{"formula": "monoclinic Ba6RhN2", "sg": "C2/m", "xc": "r2SCAN+rVV10", "net magnetisation M of the isolated layer [μB per formula unit]": 1.37, "layer thickness z_max − z_min from atomic coordinates [Å]": 3.18, "interlayer spacing in the crystal [Å]": 7.53, "shortest distance between atoms in adjacent layers [Å]": 4.97}
{"formula": "(10-2) monoclinic CuTi2O2(PO4)2 surface", "sg": "P21/c", "case": "top layer O, then O and Ti", "xc": "r2SCAN meta-GGA", "unoccupied surface-state position below the conduction band edge [eV]": 0.41, "half the trace of the surface stress tensor (tensile positive) [N/m]": 4.3}
{"formula": "NbPdSi", "sg": "Pnma", "case": "(100) surface, ending in Nb over Pd", "xc": "r2SCAN meta-GGA", "half the trace of the surface stress tensor (tensile positive) [N/m]": -1.2}
{"formula": "tetragonal AgIn3P2Se2", "sg": "P-4m2", "case": "P on the Se site", "xc": "HSE06 hybrid DFT", "(0/−) CTL above the VBM [eV]": 0.75, "(0/−) CTL below the CBM [eV]": 0.19}
{"formula": "chalcopyrite MgSnP2", "case": "native P interstitial", "xc": "r2SCAN with HSE06 band edges", "remark": "further charges may be stable", "ZPL (h⁺ capture at q = -1) [eV]": 1.34, "Franck–Condon shift for hole capture at charge -1 [eV]": 0.26, "mean phonon energy E_ph for capture of a hole by the -1 charge state [meV]": 39, "lower bound to the Huang-Rhys S factor for hole capture at a centre in charge state -1": 6.6, "classical hole capture barrier from the configuration coordinate diagram (initial charge -1) [eV]": 1.14, "peak photon energy emitted if hole capture by the -1 charge state is radiative [eV]": 1.09}
{"formula": "(10-10) trigonal MgZnMnF6 surface", "sg": "P-31c", "case": "top layer ZnF2 (out of MgZnF4), then MgF2 (out of MgZnF4) and Mn2F4", "xc": "r2SCAN+U", "position of filled surface states above the valence band edge [eV]": 0.12, "unoccupied surface-state position below the conduction band edge [eV]": 0.20, "half the trace of the surface stress tensor (tensile positive) [N/m]": -0.1}
{"formula": "wurtzite aluminum nitride", "case": "complex formed by S at the N position and C at the N position", "xc": "r2SCAN meta-GGA", "association energy for (C_N-S_N)^2+ from C_N^+ + S_N^+ (energy released on pairing) [eV]": -0.23, "association energy for (C_N-S_N)^+ from C_N^0 + S_N^+ (energy released on pairing) [eV]": 0.23, "association energy for (C_N-S_N)^0 from C_N^- + S_N^+ (energy released on pairing) [eV]": 0.59}
{"formula": "triclinic Pb6B10O21", "sg": "P-1", "case": "Si at the B position, site 2i at 0.44 0.57 0.8, in the growth that favours it most", "xc": "r2SCAN with HSE06 band edges", "ΔH_f (E_F = E_VBM + E_g/2) [eV]": 0.84}